First-principles data

Formula, Symmetry, Method, Remark, Enthalpy of mixing ΔH_mix from the Fm3̄m end members SrO and SrTe [meV/atom]
Sr4TeO3, Pm-3m, DFT-PBE, doubtful: the cell and its end members may not have kept one structure, 567.7